First-principles data

At the LAK on r²SCAN geometries level, an O atom (bonded to 1 In and 2 Zn; 3.76 Å from the defect) at an O vacancy (charge +2; the missing O was bonded to 1 In, 1 Ga and 2 Zn; nearest metals Zn at 2.1 Å, Zn at 2.3 Å, In at 2.5 Å, Zn at 3.0 Å and Ga at 3.1 Å) in a-InGaZnO4 model prepared by cooling at 3 K/ps (remark: such values missed their lab check; a learned potential made the glass; includes a lasting rearrangement of the glass) shows a ¹⁷O QCC (C_Q) of 2.75 MHz.